When thermal ALD cycle Mo(CO)6/purge/O2/purge/H2/purge for Mo growth on Mo(110) (doses: 10 Pa for 2 s then 100 Pa for 10 s then 100 Pa for 10 s, with 5 s purges) is calculated with a mean-field microkinetic model on r2SCAN+rVV10//rev-vdW-DF2 (worse than guessing on published processes) (remark: this model missed its lab check; the model has no sink for the precursor's carbon, so any that stays limits growth; saturation is unsure, as dense layers rebuild the surface; unlimited, CVD-like growth from an endless supply of gas, with solid MoO2 favoured), the net growth per cycle (GPC) of Mo at 200 °C is 10 atoms/nm².